Computed values

According to r²SCAN, neutral B in an interstitial position in intermetallic Ta2NbMoCo8 in P3m1, No. 156 (supercell size: 36 atoms) (remark: doubtful: two programs disagree under PBEsol) has a total magnetic moment per cell of 40.21 μB.